Computed values

| compound | theory | remark | result |
|---|---|---|---|
| Ga2AsP(100) [zincblende (110)] grown on AgCuS(010) | r²SCAN+rVV10 | - | W_sep 1.06 J m⁻²; smallest cross-interface atomic separation 2.21 angstrom; interfacial dipole -0.502 eV |
| corundum-structured Al2O3(0001)–Ta(110) interface | r²SCAN+rVV10 | this method failed a lab check: a work of adhesion's change between two substrates | W_sep 1.73 J m⁻²; work of adhesion (capped at twice the metal surface energy) 1.73 J m⁻²; wetting angle 113 deg |
| AgAlTe2(101) grown on ZrGeO4(112) | r²SCAN+rVV10 | - | W_sep 1.02 J m⁻²; smallest cross-interface atomic separation 1.75 angstrom; interfacial dipole 0.0637 eV |
| InGaAs2(100) [zincblende (110)] grown on CuInSe2(110) | r²SCAN+rVV10 | - | W_sep 1.27 J m⁻²; smallest cross-interface atomic separation 2.35 angstrom; interfacial dipole -0.313 eV |
| Th(110) grown on Na3As(10-10), fit 2 | r²SCAN+rVV10 | this method failed a lab check: work of separation | W_sep 0.765 J m⁻² |
| Ba4As2O(001) grown on SrMoO4(001) | r²SCAN+rVV10 | - | W_sep 0.818 J m⁻²; smallest cross-interface atomic separation 2.70 angstrom; interfacial dipole -0.551 eV |
| Sb(0001) grown on Cu(100), fit 4 | r²SCAN+rVV10 | - | W_sep 1.41 J m⁻²; smallest cross-interface atomic separation 2.48 angstrom; contact potential difference Φ(Sb) − Φ(Cu) -0.531 eV |
| TiO2-terminated SrTiO3(001)–CuZn(110) interface | r²SCAN+rVV10 | this method failed a lab check: a work of adhesion's change between two substrates | W_sep 0.910 J m⁻²; work of adhesion (capped at twice the metal surface energy) 0.911 J m⁻²; wetting angle 116 deg |
| Cr(110) grown on V(110), fit 2 | r²SCAN+rVV10 | - | W_sep 5.97 J m⁻²; smallest cross-interface atomic separation 2.57 angstrom; contact potential difference Φ(Cr) − Φ(V) -0.251 eV |
| Au(111) grown on Ca2ZnN2(001) | r²SCAN+rVV10 | this method failed a lab check: work of separation | W_sep 1.14 J m⁻² |
| CaCd2As2(10-11) grown on PbS(100), fit 3 | r²SCAN+rVV10 | - | W_sep 0.640 J m⁻²; smallest cross-interface atomic separation 2.66 angstrom; interfacial dipole 0.119 eV |
| Dy(10-10) grown on La2Si2O7(001) | r²SCAN+rVV10 | this method failed a lab check: work of separation | W_sep 1.57 J m⁻² |
| CoSn(10-10) grown on NiSi(011) | r²SCAN+rVV10 | - | W_sep 3.05 J m⁻²; smallest cross-interface atomic separation 2.09 angstrom; contact potential difference Φ(CoSn) − Φ(NiSi) -0.353 eV |
| AlAs(110) grown on BeSe(100) | r²SCAN+rVV10 | - | W_sep 0.605 J m⁻²; smallest cross-interface atomic separation 2.22 angstrom; interfacial dipole -1.12 eV |
| ScPO4(100)–Pd(111) interface | r²SCAN+rVV10 | this method failed a lab check: a work of adhesion's change between two substrates | W_sep 0.780 J m⁻²; work of adhesion (capped at twice the metal surface energy) 0.781 J m⁻²; wetting angle 126 deg |
| NdZn(111) grown on CaMg2As2(0001) | r²SCAN+rVV10 | this method failed a lab check: work of separation | W_sep 1.21 J m⁻² |
| bilayer Pb2Bi2Se5 | r²SCAN+rVV10 | this method failed a lab check: work of separation | work of separation W_sep 0.303 J m⁻² |
| F-43m CuCl(110) on P42/mnm SnO2(100) | r²SCAN+rVV10 | - | W_sep 0.714 J m⁻²; smallest cross-interface atomic separation 1.90 angstrom; interfacial dipole -1.07 eV |
| Cr(111) grown on hexagonal CdS(0001)A | r²SCAN+rVV10 | this method failed a lab check: work of separation | W_sep 2.40 J m⁻² |
| SrNbO3(010) grown on UO3(100) | r²SCAN+rVV10 | this method failed a lab check: work of separation | W_sep 2.23 J m⁻² |
| NbO(110) grown on Cu(110), fit 3 | r²SCAN+rVV10 | - | W_sep 1.96 J m⁻²; smallest cross-interface atomic separation 1.98 angstrom; contact potential difference Φ(NbO) − Φ(Cu) -1.82 eV |
| LaCuOS(101) grown on BaCu2S2(001) | r²SCAN+rVV10 | - | W_sep 1.48 J m⁻²; smallest cross-interface atomic separation 2.00 angstrom; interfacial dipole -0.711 eV |
| hexagonal BN(0001) grown on CaMg2Sb2(0001), fit 2 | r²SCAN+rVV10 | - | W_sep 0.304 J m⁻²; smallest cross-interface atomic separation 3.11 angstrom; interfacial dipole -0.606 eV |
| I4/mmm NbPd3(112) on Fm-3m Cu(110), fit 4 | r²SCAN+rVV10 | - | W_sep 3.56 J m⁻²; smallest cross-interface atomic separation 2.48 angstrom; contact potential difference Φ(NbPd3) − Φ(Cu) 0.366 eV |
| LiZn(110) grown on V2B3(010), fit 3 | r²SCAN+rVV10 | - | W_sep 2.92 J m⁻²; smallest cross-interface atomic separation 2.29 angstrom; contact potential difference Φ(LiZn) − Φ(V2B3) -0.353 eV |
| SrTiN2(001) grown on Li3NbO4(100) | r²SCAN+rVV10 | - | W_sep 0.916 J m⁻²; smallest cross-interface atomic separation 2.18 angstrom; interfacial dipole -1.77 eV |
| bilayer Nb3IrS8 | r²SCAN+rVV10 | this method failed a lab check: work of separation | work of separation W_sep 0.353 J m⁻² |
| bilayer Nb2CSe2 | r²SCAN+rVV10 | this method failed a lab check: work of separation | work of separation W_sep 0.379 J m⁻² |
| TaC(100) grown on 1T'-MoTe2(001) | r²SCAN+rVV10 | - | W_sep 0.930 J m⁻²; smallest cross-interface atomic separation 2.86 angstrom; contact potential difference Φ(TaC) − Φ(MoTe2) -1.12 eV |
| BaTe2(112) grown on K2PtCl4(001), fit 2 | r²SCAN+rVV10 | - | W_sep 0.324 J m⁻²; smallest cross-interface atomic separation 3.23 angstrom; interfacial dipole 2.37 eV |
| tetragonal zirconia-structured HfO2(001)–Au(111) interface | r²SCAN+rVV10 | this method failed a lab check: a work of adhesion's change between two substrates | W_sep 0.560 J m⁻²; work of adhesion (capped at twice the metal surface energy) 0.565 J m⁻²; wetting angle 123 deg |
| Fm-3m GeTe(100) on Pm-3m SrTiO3(100) | r²SCAN+rVV10 | - | W_sep 0.662 J m⁻²; smallest cross-interface atomic separation 1.81 angstrom; interfacial dipole 2.13 eV |